1. amorphous SiO2 with 4.1 OH per nm², reaction O-H* + Ti(NMe2)4 → O-Ti(NMe2)3* + HNMe2 (Ti(NMe2)4 = tetrakis(dimethylamido)titanium) at a full inhibitor layer of acetic acid (bound by AcOH + OH* → C2H3O2* + H2O; 3.4 per nm²), 1.45 nm² cell: rev-vdW-DF2//r2SCAN+rVV10 (remark: not checked against measurements; from a constrained structure, not a true saddle; one patch of a glass that a learned potential made; the slab has a lower form) apparent activation energy relative to the separated reactants 0.43 eV, reaction barrier from the adsorbed state 1.05 eV, TS energy on the inhibited surface relative to that on the uninhibited surface, each at its best site 1.63 eV